First-principles data

## Al₅NiCo₄ (space group P4/mmm)
vdW-DF-C09 results
density of states within about 0.2 eV of the Fermi energy: 0.514 states/eV per atom